{"compound": "glassy TiO₂", "system": "reaction Ti-O + H2S → Ti-SH + H-O of one molecule with one Ti-O bond, after reaction at one 1.88 Å bond chosen for a low-lying TS, a site with 6 O neighbors on the attacked Ti and 3 Ti on the leaving O, at 94° and 131° to the bond", "method": "r²SCAN+rVV10", "remark": "a learned potential made the glass; other bonds change too; the attacked bond doesn't fully break", "q_Bader(attacked Ti) [e]": 2.27, "Bader charge on the leaving O atom [e]": -1.30, "net atomic charge of the molecule's S from Bader analysis [e]": -0.46, "QTAIM charge of the transferred H atom [e]": 0.64}